{"formula": "KBaTaNb4O9", "sg": "P4mm", "case": "(001) surface, slab: large", "xc": "RPBE", "adsorption energy of H by RPBE [eV]": -0.09, "adsorption energy of S by RPBE [eV]": -1.05, "adsorption energy of H less that of S by RPBE [eV]": 0.96}
{"formula": "CsBaHf4Sb4N2", "sg": "P4/mmm", "xc": "DFT-r2SCAN", "surface energy of the lowest termination of the easiest face [J/m²]": 0.22}
{"formula": "OSr (11-222)", "sg": "P-3m1, no. 164", "xc": "DFT-r2SCAN", "remark": "on (1 1 −2 22), C next to Sr, H to O and Sr", "barrier to splitting gaseous CH4 in r2SCAN [eV]": 0.32, "barrier to splitting adsorbed CH4 in r2SCAN [eV]": 0.53, "transition-state energy for splitting CH4 in r2SCAN [eV]": 0.32}
{"formula": "Sc6Ta2C7", "sg": "Fm-3m", "case": "interstitial He", "xc": "DFT-r2SCAN", "change of the cell's net moment with one He atom added [μB]": -0.89}
{"formula": "BaPd5 (10-10)", "sg": "P6/mmm, no. 191", "xc": "DFT-r2SCAN", "work function [eV]": 2.80}
{"formula": "CsGeHfN3Sc3", "sg": "Cmcm, no. 63", "xc": "DFT-PBEsol", "bulk modulus [GPa]": 38}
{"formula": "Ir8NaO48Sr15Ta8", "sg": "R3, no. 146", "xc": "DFT-r2SCAN", "volume [Å³ per atom]": 12.6}
{"formula": "PtTa4Zn2", "sg": "Cmmm, no. 65", "case": "neutral point defect V_Zn", "xc": "DFT-r2SCAN", "change of the net moment by a vacancy [μB]": 0.00}
{"formula": "Y7CmSi8O28", "sg": "P1", "xc": "DFT-r2SCAN", "bulk modulus [GPa]": 114}
{"formula": "Ba2Cu21Mg14Pt8", "sg": "R3m, no. 160", "xc": "DFT-r2SCAN", "formation energy [eV per atom]": -0.36}
{"formula": "O4PaY", "sg": "C2/m, no. 12", "xc": "DFT-r2SCAN", "formation energy [eV per atom]": -4.01}
{"formula": "ordered Ta0.5Nb2.5Se4", "sg": "Pm, no. 6", "case": "slab: large", "xc": "RPBE", "adsorption energy of H by RPBE [eV]": -0.83, "adsorption energy of S by RPBE [eV]": -2.59, "adsorption energy of H less that of S by RPBE [eV]": 1.76}
{"formula": "elpasolite CrF6NaRb2", "xc": "r²SCAN+U", "density [g/cm³]": 4.04}
{"formula": "SV", "sg": "P2/c, no. 13", "xc": "DFT-HSE06", "computed least direct gap [eV]": 2.52}
{"formula": "zincblende BP (100)", "xc": "DFT-r2SCAN", "remark": "may be polar", "surface energy [J/m²]": 2.42}
{"formula": "Bi17CaIrMg18Na17", "sg": "P4mm, no. 99", "xc": "r²SCAN+rVV10", "density [g/cm³]": 5.08, "energy above competing phases [meV/atom]": 43, "cohesive energy [eV/atom]": 2.43, "states at Fermi level [per eV per atom]": 0.05}